According to WC, NiFePdCo (P31m, No. 157) (remark: doubtful: it includes the strain energy of another functional's geometry) has an E_mix (ref. NiFe₂Co and NiPd₂Co, both P6̄m2) of -24.85 meV/atom.